{"compound": "Hf2Ni2GaBi", "space_group": "P-4m2", "system": "on the lattice of Hf2Pt2GaBi", "method": "r2SCAN", "G_H [GPa]": 52.25, "Young's modulus E in the Hill approximation [GPa]": 123.8, "elastic modulus C11 [GPa]": 135.4, "elastic modulus C12 [GPa]": 29.43, "elastic modulus C13 [GPa]": 29.82}
{"compound": "Hf3NbO8", "space_group": "P-4m2", "method": "PBEsol", "mean atomic volume [A^3/atom]": 10.7}